Computed values

Fe at the Σ9 symmetric tilt boundary with GB plane (114) and tilt axis [1$\bar{1}$0] in bcc Mo (0.84 nm² per solute atom) was studied in r²SCAN (remark: not checked against measurements), where its segregation energy to the free surface, referenced to a substitutional solute in bulk Mo, most favourable site on either fracture surface (negative favours segregation) equals -0.86 eV.

Within r²SCAN, Ru at the coincidence interface of Mo(110) with Ti-terminated TiN(111) (one solute atom per 0.98 nm², matched at 14:13 surface cells, rotated by 0.8°, TiN strained by 0.2% and -2.7%) (remark: not checked against measurements; an idealized interface, with no sites tried inside the TiN) is found to have a solute free-surface segregation energy, TiN fracture surface vs bulk Mo substitutional site (negative if favourable) of -0.36 eV.